DFT results

1. BaHfSe3 (space group P63cm): r2SCANh magnetization M 0.00 Bohr magnetons per atom
2. ordered Mg0.5Hg0.5O (space group R-3m): r2SCAN meta-GGA magnetization M 0.00 Bohr magnetons per atom